Calculated properties

Calculations on the Langmuir–Hinshelwood step Cl* + SiH4* → SiH3* + HCl* over silicon-terminated C49-TiSi2(021) (a < c < b cell) with harmonic transition-state theory on optB88-vdW//rev-vdW-DF2 (remark: the same calculation in rev-vdW-DF2 missed its lab check on barriers; DFT didn't follow the whole path) yield a log10 of the forward rate constant in s⁻¹ (200 °C, per site at unit coverages) of 2.2, a log10 of the forward rate constant in s⁻¹ (300 °C, per site at unit coverages) of 4.0, a log10 of the forward rate constant in s⁻¹ (400 °C, per site at unit coverages) of 5.3 and a log10 of the backward rate constant in s⁻¹ (300 °C, per site at unit coverages) of 8.1.